DFT results

Compound; Space group; System; Theory; Remark; Result
Ir3Pt; P4/mmm; Fe substituting for Pt, 1 in 8; r2SCAN+rVV10; -; substitution energy -0.65 eV
ZrCu₂Zn; Fm3̄m, #225; Zr_Zn⁰ defect, supercell size: 32 atoms, reference: pure elements; r2SCAN; -; formation energy 1.83 eV
tin(IV) sulfide (SnS₂); I4₁/amd, #141; Na_Sn defect, 1-in-8 replacement; AM05; doubtful: the k-mesh, or the interpolation on it, may be too coarse; "net spin moment of the cell 0.333 μB; largest spin moment on one atom 0.087 μB"
BSi2P; I-42d; -; SevenNet-l3i5 (machine-learned potential); -; "elastic constant C44 58.13 GPa; Poisson's ratio (Hill average) 0.296; Vickers hardness (empirical estimate) 7.014 GPa; longitudinal speed of sound in a polycrystal 7.874 km/s; transverse speed of sound in a polycrystal 4.238 km/s; elastic Debye temperature 562.3 K"